DFT results

compound; space group; method; result
RbMnCl₂F; P4/mmm; r2SCAN+U; "field gradient Vzz (Rb) 0.71 ×10²¹ V/m²; field gradient's asymmetry (Rb) 0.00; quadrupole coupling size (Rb) 2.30 MHz; highest NQR line (Rb) 1.15 MHz; field gradient Vzz (Mn) -5.93 ×10²¹ V/m²; field gradient's asymmetry (Mn) 0.00"
TlPa₂S₅; I4/mcm; r2SCAN+rVV10; "field gradient Vzz (Tl) -1.69 ×10²¹ V/m²; field gradient's asymmetry (Tl) 0.00"
Cu₂GeF₈; C2/m; r2SCAN+U+rVV10; "field gradient Vzz (Cu) -20.4 ×10²¹ V/m²; field gradient's asymmetry (Cu) 0.88; quadrupole coupling size (Cu) 108 MHz; highest NQR line (Cu) 60.7 MHz; field gradient Vzz (Ge) 3.51 ×10²¹ V/m²; field gradient's asymmetry (Ge) 0.94"
La₂MgAs₂; P4/mbm; r2SCAN+rVV10; "field gradient Vzz (La) -10.6 ×10²¹ V/m²; field gradient's asymmetry (La) 0.12; quadrupole coupling size (La) 53.0 MHz; highest NQR line (La) 11.3 MHz; field gradient Vzz (Mg) -0.93 ×10²¹ V/m²; field gradient's asymmetry (Mg) 0.00"
Ba₃Mg₄Si₄; Immm; DFT (r2SCAN); "field gradient Vzz (Mg) 0.61 ×10²¹ V/m²; field gradient's asymmetry (Mg) 0.54; quadrupole coupling size (Mg) 2.92 MHz; highest NQR line (Mg) 0.833 MHz"
Rh2NbSi; P4/mmm; DFT (r2SCAN); "field gradient Vzz (Si) -1.67 ×10²¹ V/m²; field gradient's asymmetry (Si) 0.00"
AgBePO₄; I4̄; DFT (r2SCAN); "field gradient Vzz (Ag) 5.92 ×10²¹ V/m²; field gradient's asymmetry (Ag) 0.00; field gradient Vzz (Be) 0.00 ×10²¹ V/m²; field gradient Vzz (P) -0.24 ×10²¹ V/m²; field gradient's asymmetry (P) 0.00; field gradient Vzz (O) 9.25 ×10²¹ V/m²"
C12H10N2O4SZn; C2/c; r2SCAN+rVV10; "field gradient Vzz (N) -5.80 ×10²¹ V/m²; field gradient's asymmetry (N) 0.02; quadrupole coupling size (N) 2.86 MHz; highest NQR line (N) 2.16 MHz; field gradient Vzz (Zn) 3.28 ×10²¹ V/m²; field gradient's asymmetry (Zn) 0.40"